DFT results

compound, symmetry, case, theory, calculated widest gap near the Fermi level [eV], calculated gap between filled and empty levels [eV]
Ba3SrNb2O9, P-3m1, "F substituting for O (6-fold site), 1 in 18", DFT-PBEsol, 2.985, 0.000